DFT results

Crystal, Case, Theory, Remark, ¹⁸⁹Os anisotropic hyperfine parameter b (A∥ = a + 2b) [MHz]
Si, "osmium in an interstitial position (Os_i), charge 0, spin 1, about Td symmetry, nucleus: Os with 10 Si at 2.45 to 2.72 Å, part of the defect and with the most spin", DFT-HSE06, "transition-metal guests' couplings missed their lab check; the orbital term is left out, and may be large; the isotropic part lacks core polarization; in a test radical the isotropic part was over 25% off the all-electron value", 0.00